Simulation summary

Q: What does PBEsol give for HfTiO4 (Pmc21)?
A: The mean atomic volume is 18.3 Å³ per atom.

Q: What does PET-MAD-S 1.6 (machine-learned potential) give for orthorhombic BaS2 (Cmmm)?
A: The E_f is -1.67 eV atom⁻¹.

Task: estimate the PBEsol result for Ca on the Sc site (3-fold site) in hexagonal Sc2OSSe (P6_3mc) (8.33% Ca).
Answer: unit-cell parameter a 3.549 Å, unit-cell edge length c 16.44 Å, mean distance between the dopant and its 3 nearest neighbours 2.281 Å and volumetric strain based on volume per atom 3.266 %

Q: What does r2SCAN+D3(BJ)-ATM give for trigonal TaSiC2 (P3m1)?
A: The average DOS within approximately ±0.4 eV of the Fermi level is 0.221 states/eV per atom.